DFT results

Within r2SCAN+rVV10, O-deficient orthorhombic Pca2_1 ZrO$_{2}$ with uncompensated vacancies on 1.56% of the O sites (Zr$_{32}$O$_{63}$ cell, energetically most favorable orientation of this phase when held to the polar phase's (001) plane at -2% equibiaxial strain) is found to have a mean Bader charge of Zr of 2.65 e and a mean Bader charge of O of -1.35 e. N_O near the a-SiO$_{2}$/a-InGaZnO$_{4}$ interface (layer: amorphous SiO$_{2}$, distance from interface 1: 0.3 Å, bonded atoms: 1 In + 1 Si + 1 Zn) was studied in TASK (remark: one site in one model; a nearby site is lower; a lower state of another sort isn't counted; includes a wider rearrangement of the stack; not converged with the cell's size; an unsure charge correction; its depth differs with its charge; the same calculation in HSE06 missed its lab check), where its effective correlation energy U (charge +4) equals -1.02 eV and its effective correlation energy U (charge +3) equals 0.92 eV. A defect pair of a magnesium substitutional on hafnium and a copper interstitial defect in monoclinic HfO$_{2}$ (charge +2, spin 1/2, about C1 symmetry, nucleus: Cu with 4 O at 1.81 to 1.84 Å, 1 Mg at 2.49 Å and 1 Hf at 2.65 Å, part of the defect, 3.57 Å from the atom with the most spin) was studied in r2SCAN on HSE06 geometries, where its net spin on the atom (in its Voronoi cell) equals 0.004 electrons. A beryllium substitutional on scandium in Al$_{3}$Sc (space group Pm$\bar{3}$m, cubic) (Δμ$_{i}$ ≤ 0 and vacancy E$_{f}$ ≥ 0 as the only bounds on the rich limits, no limits from other compounds) was studied in r2SCAN (remark: not checked against measurements), where its solution energy (Al-rich, Be from bulk Be) equals 1.65 eV and its solution energy (Sc-rich, Be from bulk Be) equals 3.62 eV. Within DD-PBE0 on HSE06 geometries, a defect pair of an aluminum substitutional on titanium and a magnesium substitutional on titanium in rutile O$_{2}$Ti (charge 0, spin 1/2, about C1 symmetry, nucleus: Mg with 6 O at 1.99 to 2.29 Å, part of the defect, 2.98 Å from the atom with the most spin) (remark: a lower, rearranged state exists; the isotropic part lacks core polarization) is found to have an isotropic ²⁵Mg hyperfine coupling a of 0.10 MHz and an axial ²⁵Mg hyperfine coupling b (A∥ = a + 2b) of -0.43 MHz. a Mo vacancy near the interface of amorphous HfO2 on monolayer MoS2 (3.1 Å into the monolayer MoS2 from interface 2, at a site bonded to 6 S) was studied in HISS (remark: one site in one model; not converged with the cell's size; a broken-symmetry spin state; the same calculation in HSE06 missed its lab check), where its effective correlation energy U (charge +3) equals 0.39 eV. Pd (space group Fm$\bar{3}$m, cubic) (fully relaxed (111)[$\bar{1}$$\bar{1}$2] shear deformation) was studied in r2SCAN (remark: a lower, probably false magnetic state was set aside; past the first instability in r2SCAN), where its true shear stress (at 23.6% shear strain) equals 6.36 GPa, its true shear stress (at 24.5% shear strain) equals 6.42 GPa, its true shear stress (at 25.4% shear strain) equals 6.47 GPa, its true shear stress (at 26.2% shear strain) equals 6.49 GPa, its true shear stress (at 28% shear strain) equals 6.47 GPa and its true shear stress (at 31.5% shear strain) equals 6.27 GPa. Within HSE06 (relaxed in HSE06), amorphous In$_{2}$O$_{3}$ with one O atom replaced by F (O site originally coordinated by three In atoms at 2.07, 2.08 and 2.14 Å) (remark: a learned potential made the glass; not checked against measurements; one site in one model) is found to have a Fermi level, counted upwards from the conduction band minimum, at which the ion takes two electrons and parts into a neutral O vacancy and a distant ion (charge +1) of 0.89 eV.